First-principles data

Ga5Rh3Ca2 (Ibam)
functional: r2SCAN
mean Bader charge (Ca): 1.39 e
mean Bader charge (Rh): -1.01 e
mean Bader charge (Ga): 0.05 e

Ag4MgCa2Sr (R-3m)
functional: r2SCAN
colour CIELAB (L*): 88
colour CIELAB (a*): 0.00
colour CIELAB (b*): -1
colour CIELAB (C*): 1